r2SCAN+rVV10 predicts that a-SiO$_{0.181}$N$_{1.213}$ (remark: a learned potential made the glass) has a mass density ρ$_m$ of 3.008 g/cm³, a Young's modulus of elasticity of 239 GPa, an average cation coordination of 4.03, a mean bond distance of 1.731 angstrom and a formation energy relative to the pure elements of -1.26 eV/atom.
r2SCAN+rVV10 predicts that amorphous 65.4Bi$_2$O$_3$-13.1Nb$_2$O$_5$-8.4Ta$_2$O$_5$-13.1TiO$_2$ (mol%) (remark: a learned potential made the glass) has a mass density ρ$_m$ of 7.756 g/cm³, a Young's modulus of elasticity of 53.5 GPa, an average cation coordination of 5.45, a mean bond distance of 2.199 angstrom and a formation energy relative to the pure elements of -1.96 eV/atom.
r2SCAN+rVV10 predicts that amorphous 37In$_2$O$_3$-41.1MgO-21.9SnO$_2$ (mol%) (remark: a learned potential made the glass) has a mass density ρ$_m$ of 6.055 g/cm³, a Young's modulus of elasticity of 120 GPa, an average cation coordination of 5.53, a mean bond distance of 2.114 angstrom and a formation energy relative to the pure elements of -2.06 eV/atom.
a learned potential gives a-As$_{27}$S$_{56.9}$Se$_{16.1}$ a ρ$_{mass}$ of 3.021 g/cm³, a total atom concentration of 35.55 atoms/nm³ and a MCN of 2.268.
r2SCAN+rVV10 predicts that amorphous Si63Sr21Y9Ca7 oxynitride with 17% N (remark: a learned potential made the glass) has a mass density ρ$_m$ of 3.313 g/cm³, a Young's modulus of elasticity of 83.7 GPa, an average cation coordination of 4.92, a mean bond distance of 2.075 angstrom and a formation energy relative to the pure elements of -2.84 eV/atom.
r2SCAN+rVV10 predicts that amorphous 85.1HfO$_2$-12.3TiO$_2$-2.6La$_2$O$_3$ (mol%) (remark: a learned potential made the glass) has a mass density ρ$_m$ of 8.653 g/cm³, a Young's modulus of elasticity of 145 GPa, an average cation coordination of 6.37, a mean bond distance of 2.115 angstrom and a formation energy relative to the pure elements of -3.68 eV/atom.
r2SCAN+rVV10 predicts that amorphous 41.8In$_2$O$_3$-36.9SnO$_2$-21.3HfO$_2$ (mol%) (remark: a learned potential made the glass) has a mass density ρ$_m$ of 7.263 g/cm³, a Young's modulus of elasticity of 119 GPa, an average cation coordination of 5.80, a mean bond distance of 2.123 angstrom and a formation energy relative to the pure elements of -2.09 eV/atom.
r2SCAN+rVV10 predicts that amorphous 43.7SnO$_2$-14.9In$_2$O$_3$-25.3ZnO-16.1SiO$_2$ (mol%) (remark: a learned potential made the glass) has a mass density ρ$_m$ of 5.930 g/cm³, a Young's modulus of elasticity of 111 GPa, an average cation coordination of 5.25, a mean bond distance of 2.030 angstrom and a formation energy relative to the pure elements of -1.92 eV/atom.
DFT (r2SCAN) gives Fe$_{65}$B$_{25}$Ta$_{10}$ metallic glass (remark: a learned potential made the glass) a mass density ρ$_m$ of 8.801 g/cm³, an average coordination number Z of 12.1, a mean bond distance of 2.485 angstrom and a formation energy relative to the pure elements of -0.0170 eV/atom.
r2SCAN+rVV10 predicts that amorphous 64.3HfO$_2$-19Lu$_2$O$_3$-16.7SiO$_2$ (mol%) (remark: a learned potential made the glass) has a mass density ρ$_m$ of 8.449 g/cm³, a Young's modulus of elasticity of 120 GPa, an average cation coordination of 5.97, a mean bond distance of 2.109 angstrom and a formation energy relative to the pure elements of -3.63 eV/atom.
r2SCAN+rVV10 gives a-La$_{0.58}$Hf$_{0.42}$O$_{1.041}$N$_{0.446}$ (remark: a learned potential made the glass) a mass density ρ$_m$ of 7.440 g/cm³, a Young's modulus of elasticity of 99.9 GPa, an average cation coordination of 5.96, a mean bond distance of 2.340 angstrom and a formation energy relative to the pure elements of -3.07 eV/atom.
DFT (r2SCAN) gives Fe$_{64}$Ni$_{18}$B$_{10}$Ta$_8$ metallic glass (remark: a learned potential made the glass) a mass density ρ$_m$ of 8.867 g/cm³, an average coordination number Z of 12.3, a mean bond distance of 2.545 angstrom and a formation energy relative to the pure elements of 0.0590 eV/atom.
r2SCAN+rVV10 gives a-ZrO$_2$ (remark: a learned potential made the glass) a mass density ρ$_m$ of 5.580 g/cm³, a Young's modulus of elasticity of 142 GPa, an average cation coordination of 6.58, a mean bond distance of 2.134 angstrom and a formation energy relative to the pure elements of -3.67 eV/atom.
DFT (r2SCAN) predicts that Fe$_{70}$P$_{18}$Si$_7$B$_5$ metallic glass (remark: a learned potential made the glass) has a mass density ρ$_m$ of 6.829 g/cm³, an average coordination number Z of 11.7, a mean bond distance of 2.516 angstrom and a formation energy relative to the pure elements of -0.121 eV/atom.
r2SCAN+rVV10 predicts that amorphous 42.2La$_2$O$_3$-43.8HfO$_2$-14.1Al$_2$O$_3$ (mol%) (remark: a learned potential made the glass) has a mass density ρ$_m$ of 6.688 g/cm³, a Young's modulus of elasticity of 102 GPa, an average cation coordination of 6.23, a mean bond distance of 2.290 angstrom and a formation energy relative to the pure elements of -3.66 eV/atom.
DFT (r2SCAN) gives W$_{66}$Al$_{29}$P$_5$ metallic glass (remark: a learned potential made the glass) a mass density ρ$_m$ of 13.78 g/cm³, an average coordination number Z of 12.3, a mean bond distance of 2.812 angstrom and a formation energy relative to the pure elements of 0.173 eV/atom.
r2SCAN+rVV10 predicts that a-Ge$_{48}$Te$_{52}$ (remark: a learned potential made the glass) has a mass density ρ$_m$ of 5.561 g/cm³, a Young's modulus of elasticity of 30.9 GPa, an average coordination number Z of 2.97, a mean bond distance of 2.712 angstrom and a formation energy relative to the pure elements of 0.0615 eV/atom.
r2SCAN+rVV10 gives a-Ge$_{22}$Se$_{64}$Te$_{14}$ (remark: a learned potential made the glass) a mass density ρ$_m$ of 4.418 g/cm³, a Young's modulus of elasticity of 14.4 GPa, an average coordination number Z of 2.45, a mean bond distance of 2.425 angstrom and a formation energy relative to the pure elements of -0.113 eV/atom.
r2SCAN+rVV10 predicts that amorphous Al47Hf20Zr19Si14 oxide (remark: a learned potential made the glass) has a mass density ρ$_m$ of 5.030 g/cm³, a Young's modulus of elasticity of 140 GPa, an average cation coordination of 5.29, a mean bond distance of 1.943 angstrom and a formation energy relative to the pure elements of -3.36 eV/atom.
r2SCAN+rVV10 predicts that amorphous 67.7ZnO-26.5ZrO$_2$-5.8Ga$_2$O$_3$ (mol%) (remark: a learned potential made the glass) has a mass density ρ$_m$ of 5.404 g/cm³, a Young's modulus of elasticity of 101 GPa, an average cation coordination of 4.70, a mean bond distance of 2.012 angstrom and a formation energy relative to the pure elements of -2.27 eV/atom.
r2SCAN+rVV10 gives amorphous Sb36Te64 (remark: a learned potential made the glass) a mass density ρ$_m$ of 5.869 g/cm³, a Young's modulus of elasticity of 20.4 GPa and a formation energy relative to the pure elements of 0.0137 eV/atom.
r2SCAN+rVV10 gives a-Si$_{33}$S$_{67}$ (remark: a learned potential made the glass) a mass density ρ$_m$ of 1.765 g/cm³, a Young's modulus of elasticity of 11.1 GPa, an average coordination number Z of 2.66, a mean bond distance of 2.138 angstrom and a formation energy relative to the pure elements of -0.600 eV/atom.
r2SCAN+rVV10 gives a-Hf$_{0.84}$La$_{0.16}$O$_{1.42}$N$_{0.333}$ (remark: a learned potential made the glass) a mass density ρ$_m$ of 9.036 g/cm³, a Young's modulus of elasticity of 141 GPa, an average cation coordination of 6.22, a mean bond distance of 2.191 angstrom and a formation energy relative to the pure elements of -3.32 eV/atom.
r2SCAN+rVV10 gives a-Ge$_{22}$Sb$_{12}$Se$_{66}$ (remark: a learned potential made the glass) a mass density ρ$_m$ of 4.458 g/cm³, a Young's modulus of elasticity of 15.2 GPa, an average coordination number Z of 2.58, a mean bond distance of 2.450 angstrom and a formation energy relative to the pure elements of -0.203 eV/atom.